r2SCAN+rVV10 predicts that the reaction Si-OH + HCl → Si-Cl + H2O of one molecule with one Si-OH bond in a-SiO₂ with OH:Si = 1:6 (Si₃₆O₇₅H₆ cell) (at one 1.62 Å bond picked as typical, with the attacked Si bonded to 4 O, and the leaving O to 1 H and 1 Si at an angle of 114° to the bond, with the molecule beside it, before it reacts) (remark: the glass is a bond-switching model) has a distance from the attacked Si to the leaving O of 1.64 Å, a distance from the attacked Si to the molecule's Cl of 3.80 Å, a distance from the molecule's Cl to the transferred H of 1.33 Å and a distance from the leaving O to the transferred H of 1.70 Å.
r2SCAN gives a Liᵢ center in m-hafnium oxide (charge state +1) a Bader charge of O (one atom 3.2 Å from the defect's centre) of -1.35 e, a Bader charge of Hf (one atom 3.3 Å from the defect's centre) of 2.65 e, a Bader charge of O (one atom 3.4 Å from the defect's centre) of -1.29 e, a Bader charge of O (one atom 3.9 Å from the defect's centre, the lower in value of 2 sorts there) of -1.35 e, a Bader charge of O (one atom 3.9 Å from the defect's centre, the higher in value of 2 sorts there) of -1.29 e and a Bader charge of O (one atom 4.3 Å from the defect's centre) of -1.35 e.
PBE0-D3(BJ)//ωB97X-D3(BJ) gives gaseous AsH2(NEtMe) (name: (ethylmethylamino)arsine) (remark: not checked against measurements; the ion is at best metastable) an adiabatic ionization energy of 7.49 eV, an adiabatic electron affinity of -0.56 eV and an anion vertical detachment energy of 0.82 eV.
r2SCAN+rVV10 gives the defect-pyrochlore polymorph of CdTiO₃ (stress-free, space group Fd-3m) (remark: not checked against measurements; the defect-pyrochlore cell is probably only metastable; the defect-pyrochlore cell's phonons weren't tested) a shortest lattice constant of 9.957 Å, a middle lattice constant of 9.957 Å, a longest lattice constant of 9.957 Å, a volume per formula unit of 61.69 Å³ and a largest displacement from an ideal site of 0.18 Å.
a collision-limit estimate on ωB97M-V//PBE0-D3(BJ) gives the gas-phase reaction GeMe3(OEt) → GeMe3 + OEt (remark: not checked against measurements) a log10 of an upper bound on the high-pressure rate constant in s⁻¹ (200 °C) of -22.9, a log10 of an upper bound on the high-pressure rate constant in s⁻¹ (300 °C) of -15.5 and a log10 of an upper bound on the high-pressure rate constant in s⁻¹ (400 °C) of -10.2.
r2SCAN+rVV10 gives the reaction SiH3* + H* → SiH2* + H2(g) (elimination from an adsorbed fragment; the group's H leaves with the other site's H, and its Si atom bonds to that site) at neighbouring atoms of two dimers in one row (Ge-SiH3 and Ge-H) on hydrogen-passivated (2×1) reconstruction of the silicon (001) surface, outside the reaction site (2.36 nm² slab cell) a zero-point correction to the activation barrier of -0.14 eV and a zero-point correction to the reaction energy (to the separated products) of -0.14 eV.
HSE06 on r2SCAN+rVV10 geometries gives zinc and tantalum co-doped GaN, rocksalt phase, at 33.3% and 16.7% of the cation sites, respectively (zero external stress, random alloy modelled by one Ga₂₄Zn₁₆Ta₈N₄₈ SQS) (remark: the same calculation in r2SCAN+rVV10 missed its lab check) an energy relative to the wurtzite phase of 505.4 meV per formula unit.
rev-vdW-DF2//r2SCAN+rVV10 predicts that the reaction MoCl5 → MoCl5* (between the inhibitors) at a full inhibitor layer of methanethiol (bound by MeSH → CH3S* + ½ H2; 6.2 per nm²), less one molecule per cell, on clean TiN(100) (lateral cell area: 1.78 nm²) (remark: not checked against measurements; its electronic state is in doubt; the adsorbed precursor is ionized, so this holds only at about one per cell; the top may be a constrained point on the way into the layer) has an activation barrier (from the adsorbed state) of 0.15 eV.
r2SCAN+rVV10 gives the reaction [C6H5N]H* + Hf(NMe2)4 → [C6H5N]Hf(NMe2)3* + HNMe2 (Hf(NMe2)4 = tetrakis(dimethylamido)hafnium) at a full inhibitor layer of aniline (bound by aniline + OH* → C6H6N* + H2O; 4.3 per nm²) on amorphous InGaZnO4 with 6.9 OH per nm² (1.16 nm² cell) (remark: not checked against measurements; a higher saddle may lie on the way; from a constrained structure, not a true saddle; one patch of a glass that a learned potential made; the slab has a lower form) a transition-state energy (relative to the separated reactants) of 2.23 eV and an activation barrier (from the adsorbed state) of 3.08 eV.
r2SCAN+rVV10 predicts that bare W(110) following chlorine adsorption, 1.2 × 10¹⁴ cm⁻² Cl added (lateral cell area of 0.85 nm²) has a mean Bader charge (added Cl bonded to 3 W) of -0.64 e and a mean Cl-W bond length (added Cl bonded to 3 W) of 2.545 Å.
HSE06 predicts that a near-interface interstitial H atom in the Al₂O₃-on-GaN(0001) stack (Al₂O₃ on N-face GaN(000-1), interface 2, 3.5 Å deep in the GaN, 1 N neighbours for q = +1, 3 Ga for q = -1) (remark: one site in one model; a metastable level; the H stays a proton, with its electrons on the stack's own atoms; its depth differs with its charge; this method missed its lab check) has a transition level above valence band of GaN (0/-1) of 1.84 eV, a transition level below conduction band of GaN (0/-1) of 1.37 eV, a transition level above valence band of amorphous Al2O3 (0/-1) of 3.32 eV and a transition level below conduction band of amorphous Al2O3 (0/-1) of 2.12 eV.
scalar-relativistic LDA gives an isolated Li⁰–Tc⁰ atom pair (lowest-energy state found, with respect to the isolated atoms) (remark: not checked against measurements) an interaction energy (0.35 Å apart) of 794.5 eV, an interaction energy (0.4 Å apart) of 562.2 eV, an interaction energy (0.45 Å apart) of 404.4 eV, an interaction energy (0.5 Å apart) of 296.3 eV, an interaction energy (0.6 Å apart) of 167.7 eV and an interaction energy (0.7 Å apart) of 100.0 eV.
PBEsol ΔSCF on HSE06 geometries gives the mean line of the regular Si atoms inside the Si in a stack of nitrided SiO2 on Si(110) (remark: one small model of the interface) a core-level Si 2p binding energy (from the valence band maximum of Si, calibrated to one measured line) of 99.58 eV.
ωB97M-V//ωB97X-D3(BJ) predicts that the gas-phase dissociative ionization e⁻ + AlMe2(NSi2H6) → AlMe(NSi2H6) + CH3⁺ + 2 e⁻ (remark: not checked against measurements) has a thermochemical threshold energy at 0 K of 13.41 eV.
transition-state theory on rev-vdW-DF2//r2SCAN+rVV10 gives the etch step (*O)3SiF + CF3(g) → (*O)2SiF• + *OCF3 (CF3• breaking the Si-O back bond, from the O side) on α-cristobalite SiO2(101) with 4.9 F per nm² (1.63 nm² cell) (remark: r2SCAN+rVV10 missed its lab check on barriers; semilocal DFT tends to lower or remove radicals' barriers) a log10 of the rate of crossing the barrier in s⁻¹ (from the gas at 1 Torr, per free site, 25 °C) of -47.6, a log10 of the rate of crossing the barrier in s⁻¹ (from the gas at 1 Torr, per free site, 250 °C) of -26.7, a log10 of the rate of crossing the barrier in s⁻¹ (from the gas at 1 Torr, per free site, 600 °C) of -15.3 and a log10 of the rate constant of crossing the barrier in s⁻¹ (from the adsorbed state, 25 °C) of -39.3.
optB88-vdW//rev-vdW-DF2 gives the reaction SiBrCl3* → SiCl3* + Br* on Si-terminated Mo5Si3(110) (remark: the same calculation in rev-vdW-DF2 missed its lab check; DFT didn't follow the whole path) an activation barrier from the adsorbed reactant of 0.39 eV and an energy of the transition state relative to the gas-phase reactant of -0.16 eV.
r2SCAN+rVV10 gives a shorted capacitor of polar (Pca21) HfO2 (001) between Mo(110) electrodes (8 cation planes thick, bcc Mo strained to fit the film, abrupt single-domain model, polarization counted from cubic fluorite, planes counted from the interface that the polarization points away from) (remark: not checked against measurements) a density of states at the Fermi level in cation plane 1 of 0.097 per eV per cation, a density of states at the Fermi level in cation plane 2 of 0.0056 per eV per cation, a density of states at the Fermi level in cation plane 3 of 0.00028 per eV per cation, a density of states at the Fermi level in cation plane 4 of 2.1e-05 per eV per cation, a density of states at the Fermi level in cation plane 5 of 4.7e-05 per eV per cation and a density of states at the Fermi level in cation plane 6 of 0.00067 per eV per cation.
transition-state theory on r2SCAN+rVV10 gives the reaction [C6H5N]H* + AlMe3 → [C6H5N]AlMe2* + CH4 (AlMe3 = trimethylaluminium) at a full inhibitor layer of aniline (bound by aniline + OH* → C6H6N* + H2O; 4.5 per nm²), less one molecule per cell, on amorphous Al₂O₃ with 7.2 OH per 100 Å² of surface (1.11 nm² surface unit cell, gas-phase pressure of 10 Pa) (remark: not checked against measurements; one patch of a glass that a learned potential made; the slab has a lower form; with estimated vibrations) a log10 of the net rate per site in s⁻¹, ignoring competing reactions (150 °C) of -2.1, a log10 of the net rate per site in s⁻¹, ignoring competing reactions (250 °C) of -2.1 and a log10 of the net rate per site in s⁻¹, ignoring competing reactions (350 °C) of -2.1.
LAK on r2SCAN geometries predicts that an O atom (bonded to 2 In and 2 Zn; 3.80 Å from the defect) at an O vacancy holding one H (charge +1; as H on metal; the missing O was bonded to 2 In and 1 Zn; nearest metals Zn at 1.9 Å, In at 1.9 Å, In at 2.1 Å, Zn at 3.4 Å and Zn at 3.5 Å) in amorphous In-Zn mixed oxide with a molar In-to-Zn ratio of 1:1 (remark: such values missed their lab check; a learned potential made the glass) has a quadrupole coupling C_Q of ¹⁷O of -2.28 MHz.
rev-vdW-DF2 predicts that substitutional P on one Si site 4.5 Å below the Si-terminated CoSi₂(111) surface has a height of P above the clean surface's top atoms of -4.55 Å, a displacement of P from the lattice site of 0.01 Å, a distance from P to the nearest Co of 2.25 Å, a distance from P to the nearest Si of 2.71 Å, a Bader charge of P of -0.29 e and a largest displacement of a host atom of 0.06 Å.
ωB97M-V//ωB97X-D3(BJ) gives the gas-phase dissociation TiCpMe⁻ → TiMe + Cp⁻ (remark: not checked against measurements; a ground state's spin is unsure; more diffuse functions might bind the anion more) a dissociation energy at 0 K of 2.68 eV.
r2SCAN+rVV10//rev-vdW-DF2 gives SiF₃CH₃ adspecies on the Si termination of Mo₃Si(110) (remark: the same calculation in rev-vdW-DF2 missed its lab check) an adsorption energy (negative if bound) of -0.38 eV and a formation energy (against CH4(g), SiH4(g), HF(g) and H2(g)) of -4.50 eV.
LAK on r2SCAN geometries predicts that a Zn atom (bonded to 4 O; 3.62 Å from the defect) at an O vacancy holding one H (charge +1; as H on metal; the missing O was bonded to 4 Zn; nearest metals Zn at 2.0 Å, Zn at 2.0 Å, Zn at 2.0 Å, Zn at 3.0 Å and Zn at 3.4 Å) in amorphous 1:1:4 indium-gallium-zinc oxide (remark: such values missed their lab check; a learned potential made the glass) has a quadrupole coupling C_Q of ⁶⁷Zn of -18.1 MHz.
r2SCAN predicts that Sn on Al's site in Al7BN8 (Cm) (an ordered alloy, on the 4b site with 4 N neighbours at a mean 1.90 Å) has a unpaired electrons (charge +1) of 0.0, a unpaired electrons (charge 0) of 1, a unpaired electrons (charge -1) of 0.0 and a local moment on the Sn atom (charge 0, in its PAW sphere) of 0.14 μB.
HSE06 on r2SCAN+rVV10 geometries predicts that rock salt Zn0.67Mg0.33O with Ti on 2.08% of the cation sites and compensating vacancies on 2.08% of the cation sites (stress-free, one quasi-random Zn30Mg16TiO48 cell) (remark: this method missed its lab check) has a calculated band gap (counting any defect levels) of 3.5 eV.
optB88-vdW//rev-vdW-DF2 predicts that the reaction Cu(iPr-amd)* + H* → Cu* + HiPr-amd* on Cu(111) (HiPr-amd: N,N'-diisopropylacetamidine, iPr-amd: N,N'-diisopropylacetamidinate) (remark: this method puts whole depositions too far uphill) has a reaction energy (each species adsorbed separately) of -0.03 eV.
HISS predicts that a stack of Si3N4 on the polar faces of Al0.25Ga0.75N (interface 1, the metal face, (0001), of Al0.25Ga0.75N against Si3N4) (remark: one small model of the interface; the same calculation in HSE06 missed its lab check) has a valence band offset (VBM of Al0.25Ga0.75N less that of amorphous Si3N4) of -0.66 eV and a conduction band offset (CBM of amorphous Si3N4 less that of Al0.25Ga0.75N) of 1.33 eV.
PBE0-D3(BJ)/SMD//B3LYP-D4 with no outer waters gives the reaction [Ti(OH)₄(H₂O)₂] + C₆H₈O₇ ⇌ [Ti(C₆H₅O₇)(OH)(H₂O)₂] + 3 H₂O in aqueous solution (ligand, in any protonation state: citrate) (remark: not checked against measurements, and ωB97M-V/SMD's mean absolute error on binding constants is 8.1 log units) a log10 of the equilibrium constant at 25 °C of 14.2.
r2SCAN-D4//ωB97X-D3(BJ) predicts that the gas-phase dissociative electron attachment e⁻ + PMe2(iPr) → PMe2 + iPr⁻ (remark: not checked against measurements) has a thermochemical threshold energy at 0 K of 2.97 eV.
harmonic transition-state theory on optB88-vdW//rev-vdW-DF2 predicts that the reaction Co(tmeda)(C2H5)Cl* → Co(tmeda)(C2H4)Cl* + H* on Al/Co-terminated CoAl(110) (tmeda: tetramethylethylenediamine) (remark: the same calculation in rev-vdW-DF2 missed its lab check on barriers; a pose with a barely broken bond is lower; the program warned about an electronic state) has a log10 of the backward rate constant in s⁻¹ (300 °C, per site at unit coverages) of 0.5.
harmonic transition-state theory on RPBE//rev-vdW-DF2 predicts that dissociation of adsorbed SiFI₂ into SiI₂* and F* on Si-terminated NbSi₂(10-12) (remark: the surface itself rearranges) has a log10 of the backward rate constant in s⁻¹ (300 °C, per site at unit coverages) of 9.1.
rev-vdW-DF2//r2SCAN+rVV10 predicts that hexafluoroacetylacetone (enol) adsorbed on a free monolayer of MoS2, with one top S in 16 missing (0.72 intact molecules per nm²) (remark: not checked against measurements) has an adsorption energy (negative if bound) of -0.53 eV.